Simulation summary

alpha-Al2O3 (R-3c), C on Al's site next to Ca on Al's site, charge -3, spin 1/2, about C1 symmetry, nucleus: Ca with 6 O at 2.06 to 2.40 Å and 1 C at 2.75 Å, part of the defect, 2.75 Å from the atom with the most spin by r2SCAN on HSE06 geometries -> ⁴³Ca nuclear quadrupole coupling constant -5.15 MHz, Voronoi atomic spin population ρ 0.002 electrons